CuPdF4 (P21/c, #14) by r2SCAN with the gap of HSE06, with independent particles -> film extinction coefficient at 193 nm 0.18, film refractive index at 193 nm 1.50
L12 ZrIr3 (Pm-3m, #221) by r2SCAN, with independent particles -> film extinction coefficient at 193 nm 2.53, film refractive index at 193 nm 1.22, absorber thickness for OD = 3 at λ = 193 nm 44 nm